According to harmonic transition-state theory on RPBE//rev-vdW-DF2, Ru(acac)3(ads) → Ru(CH₃C(O)CHC(CH₂)O)(acac)2(ads) + H(ads) on B-precovered Ru(101̄5) (10.6 B/nm²) (1.69 nm² cell, acac: acetylacetonate) (remark: the surface itself rearranges; the search may have missed a lower arrangement of the layer; may be too fast, as any rise to the separated fragments isn't counted) has a log10 of the probability of reaction per surface impingement from the gas at 300 °C of -11.1.